First-principles data

Calculations on LaNiAs in P63/mmc with PBEsol+DMFT yield a largest lasting magnetic moment of any d shell in the paramagnetic regime of 0.045 μ_B, a largest equal-time local magnetic moment of any d shell of 0.988 μ_B and a m*/m_band of 1.146.
With PBEsol+DMFT, we obtain for cubic Co3PtN in Pm-3m, no. 221 a largest lasting magnetic moment of any d shell in the paramagnetic regime of 0.884 μ_B, a largest equal-time local magnetic moment of any d shell of 1.650 μ_B and a m*/m_band of 2.416.
With PBEsol+DMFT, we obtain for orthorhombic VPd in Pmma, no. 51 (uniaxially strained by +1.5% along [100]) a largest lasting magnetic moment of any d shell in the paramagnetic regime of 0.837 μ_B, a largest equal-time local magnetic moment of any d shell of 2.135 μ_B and a m*/m_band of 1.778.
Calculations on cubic Nb3Ru in Fm-3m, no. 225 with PBEsol+DMFT yield a largest lasting magnetic moment of any d shell in the paramagnetic regime of 0.083 μ_B, a largest equal-time local magnetic moment of any d shell of 1.726 μ_B and a m*/m_band of 1.116.